Fe2(C2O4)(HPO4)2·4H2O (No. 14) / r2SCAN+U+rVV10 shifted to the HSE06 gap / onset of direct absorption at 1 per μm 4.11 eV / calculated onset above band gap 0.00 eV / onset of direct absorption at 10 per μm 4.37 eV / direct absorption at 589 nm 0.00 per μm / efficiency of an ideal solar cell 0.5 μm thick by direct absorption 0.0 %
ScMg6Zn6 (Immm) / r2SCAN / electrons per atom (filled shells, Sc 3d) 2.3 / band centre from the Fermi level (filled shells, Sc 3d) -1.21 eV / electrons per atom (filled shells, Zn 3d) 10 / band centre from the Fermi level (filled shells, Zn 3d) -7.78 eV